Calculated properties

hexagonal WN2 (space group No. 187), +2.4% biaxial strain parallel to (10-10) by DFT-PBEsol -> minimum optical phonon frequency ω_min at the Γ point (imaginary modes negative) 523.0 cm^-1
hexagonal MgBaPH (space group No. 186) by DFT-r2SCAN -> minimum optical phonon frequency ω_min at the Γ point (imaginary modes negative) 67.73 cm^-1, ⟨ε∞⟩ 6.071, long-wavelength index of refraction (isotropic average) 2.464
Bi2O2S (space group P-3m1) by DFT-r2SCAN -> minimum optical phonon frequency ω_min at the Γ point (imaginary modes negative) 65.44 cm^-1
orthorhombic Zn3Zr2Ge (space group No. 25) by DFT-r2SCAN -> minimum optical phonon frequency ω_min at the Γ point (imaginary modes negative) 81.89 cm^-1